- silicon, (Fe_{i} + Ga_{Si}) complex, charge +1, spin 2, about Cs symmetry, nucleus: Si with 3 Si at 2.35 to 2.37 Å, 1 Ga at 2.44 Å and 1 Fe at 2.81 Å, 2.81 Å from the atom with the most spin: r2SCAN on HSE06 geometries spin density integrated over the atom's Voronoi cell 0.029 electrons